Calculated properties

formula; case; functional; remark; number of slab bonds that remain broken
bare Ru(0001) surface; one impact of a neutral 15 eV Ar atom, incidence along the surface normal, lateral distance 0.77 Å to an Ru atom at the top and 1.30 Å to an Ru atom 2.0 Å below the top, slab temperature 0 K; r2SCAN molecular dynamics; "not checked against measurements; one trajectory, not a mean"; 0.00
(2×1)-reconstructed silicon (100) surface with one bromine atom bonded to each dimer atom; one impact of a neutral 25 eV Br atom, normal incidence, impact parameter 0.93 Å to Br (2.1 Å above the top) and 0.70 Å to Si (at the top), slab at 0 K; r2SCAN molecular dynamics; "not checked against measurements; a longer run might end differently; one trajectory, not a mean"; 0.00
bare monoclinic HfO2(-111); one impact of a neutral 25 eV F atom, incident along the normal, aimed at a point 0.1 Å from the highest Hf atom, on a line that passes 1.69 Å from O at the top and 0.10 Å from Hf 0.9 Å below the top, slab at 0 K; r2SCAN molecular dynamics; "not checked against measurements; the pseudopotentials make the closest collision's repulsion too high; one trajectory, not a mean"; 0.00
non-crystalline Al₂O₃ with F, in reconstructed form; one impact of a neutral 25 eV Ar atom, normal incidence, impact parameter 1.32 Å to F (0.7 Å above the top) and 1.45 Å to Al (0.5 Å below the top), slab at 0 K; r2SCAN molecular dynamics; "not checked against measurements; one trajectory, not a mean; a learned potential made the glass"; 0.00
WSe₂ (monolayer); one impact of a neutral 35 eV Ar atom, θi = 0°, aim point 0.1 Å off the centre of the largest gap between the top atoms, impact parameters 1.81 Å and 1.94 Å to two Se atoms at the top, T = 0 K; PBEsol molecular dynamics; "not checked against measurements; one trajectory, not a mean"; 0.00
freestanding 1LG; one impact of a neutral 25 eV Xe atom, incidence along the surface normal, lateral distance 1.10 Å to one C at the top and 1.11 Å to another C at the top, slab temperature 0 K; r2SCAN molecular dynamics; "not checked against measurements; one trajectory, not a mean"; 0.00